Task: estimate the r2SCAN result for Au2 Mg1 Mn3 Te12 (space group #6).
Answer: density 6.67 g/cm³, E_compound − E_competing phases 25 meV atom⁻¹, cohesive energy of the solid 2.85 eV per atom and Fermi-level density of states 0.23 per eV per atom

Task: estimate the r2SCAN result for Ba2 Ga3 Se6 Te2 Tl1 (space group #10).
Answer: density 5.23 g/cm³, E_compound − E_competing phases 54 meV atom⁻¹ and cohesive energy of the solid 3.56 eV per atom

Task: estimate the r2SCAN result for Hf5 N3 Si1 (space group #156).
Answer: density 12.39 g/cm³, E_compound − E_competing phases 195 meV atom⁻¹, cohesive energy of the solid 7.00 eV per atom and Fermi-level density of states 0.30 per eV per atom

As measured, GaAs (F-43m) has a density of 5.31 g/cm³ (crystalline) and a cohesive energy of 3.26 eV per atom (bulk 3D crystal).
Q: What does r2SCAN give for zinc-blende GaAs (space group F-43m)?
A: The density is 5.27 g/cm³, the E_compound − E_competing phases is -451 meV atom⁻¹ and the cohesive energy of the solid is 3.30 eV per atom.

Q: What does r2SCAN give for ZrNiPd2 (space group P63/mmc)?
A: The density is 10.02 g/cm³, the E_compound − E_competing phases is 43 meV atom⁻¹, the cohesive energy of the solid is 5.30 eV per atom and the Fermi-level density of states is 0.19 per eV per atom.

Task: estimate the r²SCAN+U result for Ca4 O9 V2 (space group #14).
Answer: density 3.16 g/cm³ and E_compound − E_competing phases 43 meV atom⁻¹

Q: What does r2SCAN give for Ba1 Mn3 O4 (space group #66)?
A: The density is 4.99 g/cm³, the E_compound − E_competing phases is 201 meV atom⁻¹, the cohesive energy of the solid is 4.86 eV per atom and the Fermi-level density of states is 0.07 per eV per atom.

Q: What does r2SCAN give for Os1 Pr1 Si1 (space group #129)?
A: The density is 9.38 g/cm³, the E_compound − E_competing phases is -43 meV atom⁻¹ and the Fermi-level density of states is 0.64 per eV per atom.

Task: estimate the r²SCAN+U result for Fe1 O5 Sc1 Sr2 (space group #14).
Answer: density 4.64 g/cm³ and E_compound − E_competing phases 32 meV atom⁻¹

Q: What does r²SCAN+rVV10 give for ordered Hg0.5Cd0.5Te (space group #122)?
A: The density is 6.80 g/cm³, the E_compound − E_competing phases is 5 meV atom⁻¹ and the cohesive energy of the solid is 2.09 eV per atom.

Task: estimate the r2SCAN result for O4 Sc1 V2 (space group #152).
Answer: density 4.60 g/cm³, E_compound − E_competing phases 56 meV atom⁻¹, cohesive energy of the solid 6.46 eV per atom and Fermi-level density of states 0.13 per eV per atom

Task: estimate the r2SCAN result for Au2AlO2 (space group P-3m1).
Answer: density 12.14 g/cm³, E_compound − E_competing phases 64 meV atom⁻¹, cohesive energy of the solid 4.84 eV per atom and Fermi-level density of states 0.29 per eV per atom

Experiment gives CdGeAs2 (I-42d) a density of 5.6 g/cm³ (crystalline state).
Task: estimate the r2SCAN result for chalcopyrite CdGeAs2 (space group I-42d).
Answer: density 5.50 g/cm³, E_compound − E_competing phases -21 meV atom⁻¹ and cohesive energy of the solid 2.82 eV per atom

Task: estimate the r²SCAN+rVV10 result for Cs2 F5 O1 Sb1 (space group #8).
Answer: density 4.94 g/cm³, E_compound − E_competing phases -8 meV atom⁻¹ and cohesive energy of the solid 4.01 eV per atom

Task: estimate the r²SCAN+rVV10 result for Ge1 Os1 Se1 (space group #14).
Answer: density 10.93 g/cm³, E_compound − E_competing phases 18 meV atom⁻¹ and cohesive energy of the solid 5.28 eV per atom

Task: estimate the r2SCAN result for Ge3 Ir5 Li3 Os3 Sn5 Ta8 (space group #25).
Answer: density 13.51 g/cm³, E_compound − E_competing phases 19 meV atom⁻¹ and cohesive energy of the solid 6.30 eV per atom